Calculated properties

* an O vacancy with added H near the interface of amorphous Al2O3 on β-Ga2O3(-201), 0.7 Å into the amorphous Al2O3 from interface 2: r²SCAN (remark: one site in one model; not checked against measurements) binding energy (positive if bound) relative to interstitial H 4.3 Å into the β-Ga2O3 (Fermi level at the CBM of β-Ga2O3) 1.83 eV